First-principles data

r2SCAN on r2SCAN+rVV10 geometries predicts that one Kr atom in H-containing amorphous SiOCN (11 at.% H, simulated as Si40O40N18C10H14) (deepest energy well in a single cell, centered 2.87 Å from the closest atom of the undisturbed matrix, with a closest contact of 2.81 Å between Kr and H) (remark: not checked against measurements; the glass is a bond-switching model) has a solution energy (relative to the free gas, negative if bound) of -0.10 eV. DD-PBE0 on HSE06 geometries predicts that Cu_i–N_O in low quartz (silica) (charge -1, spin 1/2, about C1 symmetry, nucleus: O with 2 Si at 1.60 to 1.65 Å, 3.37 Å from the atom with the most spin) (remark: this charge is never the stable one) has an isotropic ¹⁷O HFCC of -15.3 MHz, an anisotropic ¹⁷O hyperfine coupling constant b (A∥ = a + 2b) of -2.98 MHz, an e²qQ/h for ¹⁷O of -5.43 MHz and an integrated spin magnetization in the atom's Voronoi volume of 0.020 electrons. optB88-vdW//rev-vdW-DF2 gives Ti(CH3CH(CH3)O) adsorbed on Si-terminated C49-TiSi2(021) (axes a < c < b) (remark: the same calculation in rev-vdW-DF2 missed its lab check) a formation energy taking Ti(s), CH4(g), H2O(g) and H2(g) as the reference states of -0.58 eV. transition-state theory on HSE06-D3(BJ)//r2SCAN+rVV10 with a ωB97M-V cluster correction gives the etch step (*Si)SiF3 + HF(g) + NH3(g) → *SiH + NH3(g) + SiF4(g) (HF breaking the last Si-Si back bond, with NH3 as the proton's relay; once the site has reacted with 2 HF) on H-terminated Si(110) (one H per surface Si atom) (simulation cell of 1.25 nm²) (remark: r2SCAN+rVV10 missed its lab check on barriers) a log10 of the rate constant of crossing the barrier in s⁻¹ (from an intermediate, 25 °C) of 6.1, a log10 of the rate constant of crossing the barrier in s⁻¹ (from an intermediate, 250 °C) of 9.4 and a log10 of the rate constant of crossing the barrier in s⁻¹ (from an intermediate, 600 °C) of 11.1.